{"formula": "Hf(OMe)4 adsorbed on α-cristobalite SiO2(101) with 2.4 OSiMe3 and 2.4 OH per nm²", "case": "coverage 0.61 per nm², intact", "xc": "HSE06-D3//r2SCAN+rVV10", "remark": "not checked against measurements; one of several forms of this termination; counts from the monomer, though the vapour can be largely dimers", "adsorption energy E_ads (negative = exothermic) [eV]": -0.91}
{"formula": "adsorption structure of SiF2 on bare, non-hydroxylated α-Al2O3(0001)", "case": "associative (non-dissociative) adsorption at 0.73 nm⁻²", "xc": "rev-vdW-DF2//r2SCAN+rVV10", "remark": "not checked against measurements; partly dissociated, with a bond stretched by over 18%; at best metastable, as a reacted form is lower in r2SCAN+rVV10", "adsorption energy E_ads (negative = exothermic) [eV]": -1.82}
{"formula": "HfCl4 adsorbed on hydroxylated β-Ga2O3(010), with 5.8 terminal OH and 5.8 bridging OH per nm²", "case": "coverage 0.73 per nm², intact", "xc": "RPA@PBEsol//r2SCAN+rVV10", "remark": "not checked against measurements", "adsorption energy E_ads (negative = exothermic) [eV]": -2.28}
{"formula": "cyclo-CH2CH2CH2CHCH adsorbed on the Co/Si-terminated CoSi2(110) surface", "xc": "rev-vdW-DF2", "remark": "this method missed its lab check", "E_ads (negative if bound) [eV]": -1.38, "ΔEf [CH4(g)/H2(g) reference] [eV]": 3.43}
{"formula": "H2O adsorbed on fluorinated bixbyite In2O3(111) with 3.4 bridging F per nm²", "case": "associative (non-dissociative) adsorption at 0.56 nm⁻²", "xc": "RPBE-D3//r2SCAN+rVV10", "remark": "not checked against measurements", "adsorption energy E_ads (negative = exothermic) [eV]": -0.88}
{"formula": "atomic I adsorbed on Si-terminated PtSi(011) (axes b < a < c) precovered with 6.3 Cl per nm²", "case": "1.58 nm² cell", "xc": "RPBE//rev-vdW-DF2", "remark": "the same calculation in rev-vdW-DF2 missed its lab check on clean surfaces; the surface itself rearranges", "E_ads (negative if bound) [eV]": -0.74, "change in adsorbate binding energy from the clean surface (positive = weakened, negative = strengthened) [eV]": 1.58}
{"formula": "GeH4 adsorbed on hydroxylated monoclinic HfO2(-111), with 2.3 terminal OH, 2.3 bridging OH and 2.3 H2O per nm²", "case": "coverage 0.76 per nm², intact", "xc": "HSE06-D3//r2SCAN+rVV10", "remark": "not checked against measurements", "adsorption energy E_ads (negative = exothermic) [eV]": -0.45}
{"formula": "Cl2 on Si(100)-(2×1) where every dimer carries one NH2 on one atom and one H on the other, the NH2 always on the same side of the row", "case": "associative (non-dissociative) adsorption at 0.85 nm⁻²", "xc": "ωB97M-V//r2SCAN+rVV10", "remark": "not checked against measurements; at best metastable, as a reacted form is lower in r2SCAN+rVV10", "adsorption energy E_ads (negative = exothermic) [eV]": -0.28}